Calculated properties

LAK with a full core hole on r2SCAN geometries gives an O atom (neighbours Ga at 1.80 Å (which has 4 O), Ga at 1.85 Å (4 O), Zn at 2.06 Å (4 O); 3.22 Å from the defect) at an O vacancy (charge +2; the missing O was bonded to 2 Ga and 1 Zn; nearest metals Ga at 1.8 Å, Zn at 2.0 Å, Ga at 2.7 Å, Zn at 3.0 Å and Zn at 3.5 Å) in amorphous In-Ga-Zn-O (In:Ga:Zn = 1:3:6) (1 eV broadening, energies calibrated against the measured ZnO peak) (remark: not checked against measurements; a learned potential made the glass; includes a lasting rearrangement of the glass) a peak cross-section of the O K-edge absorption (the only peak) of 1.08 Mb.

RPBE predicts that off-center C on Rh's site in RhAl (space group Pm-3m) (remark: not checked against measurements) has a formation energy relative to that of C's most stable site (extreme Rh-rich limit, where a native defect costs no energy) of 0.92 eV, a formation energy relative to that of C's most stable site (extreme Al-rich limit, where a native defect costs no energy) of 0.00 eV and a formation energy relative to that of C's most stable site (chemical potentials midway between their two extremes) of 0.00 eV.

r2SCAN+rVV10 predicts that the etch step (*O)3SiF + HF(g) + H2O(g) → (*O)2SiF2 + *OH + H2O(g) (HF breaking the Si-O back bond, with H2O as the proton's relay) on α-quartz SiO2(10-10) with 7.6 vicinal silanols per nm² (lateral cell area of 1.31 nm²) (remark: this method missed its lab check on barriers; a higher saddle may lie on the way; a lower path may exist; the reference surface relaxed to a lower form) has an activation barrier (from the adsorbed state) of 1.62 eV, a transition-state energy (relative to the separated reactants) of 0.18 eV and a reverse barrier (from the adsorbed products) of 0.73 eV.

r2SCAN on r2SCAN+rVV10 geometries gives a surface O atom (bonded to Hf, and to Hf of the adsorbate; accepting an H bond from O; level with the adsorbate-free surface's top heavy atom) beside the adsorbed product of the step O-Hf(C5H5)(NMe2)2* + O3 → O-Hf(C5H5)(NMe2)(NMeCH2-OOOH)* (earlier: HfCp(NMe2)3 binds at O-H and loses NMe2 as HNMe2) on hydroxylated monoclinic HfO$_2$ ($\bar{1}$11) facet with 2.3 terminal OH and 2.3 μ-OH groups per nm² (adsorbed at a surface density of 0.76 × 10¹⁴ per cm²) (remark: the product may have lower forms) a Bader charge of O (ground state) of -1.25 e and a Bader charge of O (with the core hole, counting its charge) of -0.76 e.

HSE06 hybrid DFT gives an O vacancy with added Cl near the interface of orthorhombic Hf0.5Zr0.5O2(100) on amorphous SiO2 (within orthorhombic-phase Hf$_{0.5}$Zr$_{0.5}$O$_2$ at a distance of 0.3 Å from interface 1) (remark: one site in one model; this method missed its lab check) an isotropic Zr-91 hyperfine coupling of the atom with the most spin (charge state 0) of 115.9 MHz.

LAK on r2SCAN geometries predicts that an In atom (bonded to 6 O; to 5 O without the defect; 3.98 Å from the defect) at an O vacancy holding one H (charge -1; as H on metal; the missing O was bonded to 1 In and 2 Zn; nearest metals Zn at 1.2 Å, In at 1.9 Å, Zn at 2.1 Å, Ga at 3.1 Å and Zn at 3.7 Å) in reduced-density amorphous InGaZnO$_4$ (ρ = 5.53 g cm⁻³) (remark: such values missed their lab check, which had only other elements; a learned potential made the glass; metals trap two of the electrons, and in HSE06 such forms are almost never as stable as charge +1; includes a lasting rearrangement of the glass) has a quadrupole coupling C_Q of ¹¹⁵In of 217 MHz.

rev-vdW-DF2 gives the reaction CH3CH* + O* → CH2CH* + OH* on Mo(111) (remark: not checked against measurements) a reaction energy (each species adsorbed separately) of 0.19 eV.

r2SCAN+rVV10 predicts that the etch step *RuO2 + *Cl → RuO2Cl(g) (the Ru is an adatom, and takes Cl from the terrace) on Ru(0001) with a terrace Cl density of 4.0 per nm² (lateral cell area of 1.01 nm²) (remark: not checked against measurements) has a reaction energy (to the adsorbed products, before desorption) of 0.60 eV and a reaction energy (to the adsorbed product in its lowest form found) of 0.46 eV.

transition-state theory on r2SCAN+rVV10 gives MoO2Cl2 adsorbed on a full inhibitor layer of CF3COOH (bound by CF3COOH + OH* → C2O2F3* + H2O; 3.6 per nm²), less one molecule per cell, on non-crystalline Al$_2$O$_3$ with 7.2 surface OH groups per square nanometer (1.11 nm² supercell, gas pressure 10 Pa) (remark: not checked against measurements; one patch of a glass that a learned potential made; the slab has a lower form; with estimated vibrations) a log10 of the equilibrium fractional coverage by the intact molecule, ignoring reactions (400 °C) of -5.4.

HSE06 hybrid DFT predicts that the complex formed by F on the C site and P on the Si site in 4H-SiC (space group P6$_3$mc) (ground-state structure at each charge state q) (remark: not checked against measurements) has a relaxation volume (charge 0) of 5.5 Å³, a slope of the formation energy with tensile biaxial strain in the (001) plane (charge 0) of 52 meV/%, a slope of the formation energy with tensile strain under uniaxial stress along [100] (charge 0, minimum over orientations) of -63 meV/% and a slope of the formation energy with tensile strain under uniaxial stress along [100] (charge 0, maximum over orientations) of 171 meV/%.

r2SCAN ΔSCF on r2SCAN+rVV10 geometries gives a surface Mg atom (bonded to 5 O; 2.2 Å below the adsorbate-free surface's top heavy atom) beside intact adsorbed Si2Cl6 on bare, unpassivated (100) MgO (adsorbed at a surface density of 0.71 × 10¹⁴ per cm²) (remark: its lab check passed, but had no case like this; its calibration, in a metal, may not carry over; a bond of the surface opens) a core-level Mg 2p3/2 binding energy (from the vacuum level of the adsorbate-free surface, calibrated to one measured line) of 53.61 eV.

r2SCAN-D4//ωB97X-D3(BJ) predicts that the gas-phase abstraction Cu(iPr-amd) + H → Cu(CH3CH(CH2)NC(CH3)NCH(CH3)CH3) + H2 (iPr-amd: N,N'-diisopropylacetamidinate) (remark: the same calculation in ωB97M-V missed its lab check on activation energies) has an activation enthalpy at 298 K (from separated reactants, doublet path) of -56.1 kJ/mol.

unimolecular rate theory on r2SCAN-D4//PBE0-D3(BJ) gives gaseous Al(MeCp)Cl2 (10 Pa diluted in 100 Pa N$_2$) (remark: the same calculation in ωB97M-V missed its lab check on main-group rates) a log10 of an upper bound on the total one-step unimolecular decomposition rate in s⁻¹ (100 °C) of -14.3, a log10 of an upper bound on the total one-step unimolecular decomposition rate in s⁻¹ (200 °C) of -8.5, a log10 of an upper bound on the total one-step unimolecular decomposition rate in s⁻¹ (300 °C) of -4.7, a log10 of an upper bound on the total one-step unimolecular decomposition rate in s⁻¹ (400 °C) of -2.1 and a temperature at which an upper bound on the total one-step unimolecular decomposition rate reaches 0.01 s⁻¹ of 405 °C.

PBE0-D3(BJ) predicts that the gas-phase reaction SiMeCl3 + HF → SiFCl3 + CH4 (remark: not checked against measurements; the barrier from the reactants' complex may be much higher) has an activation enthalpy at 298 K (one step, from separated reactants) of 160.3 kJ/mol and an activation entropy at 298 K and 1 bar (one step, from separated reactants) of -147 J/(mol K).

transition-state theory on r2SCAN+rVV10 predicts that MoO2Cl2 adsorbed on clean Co(0001) surface (0.84 nm² supercell, gas pressure 10 Pa) has a log10 of the equilibrium fractional coverage by the intact molecule, ignoring reactions (250 °C) of 0.0.

r2SCAN meta-GGA predicts that an O atom (bonded to 2 In, 1 Ga and 1 Zn; 3.86 Å from the defect) at interstitial H (charge -1; as H on metal; nearest metals Zn at 1.7 Å, Zn at 1.7 Å, Zn at 2.7 Å, In at 2.9 Å and Zn at 3.0 Å) in amorphous In-Ga-Zn-O (In:Ga:Zn = 1:1:2) (remark: such values missed their lab check; a learned potential made the glass; usually not the lowest form at this charge) has a quadrupole coupling C_Q of ¹⁷O of -3.02 MHz and a field-gradient asymmetry η of 0.58.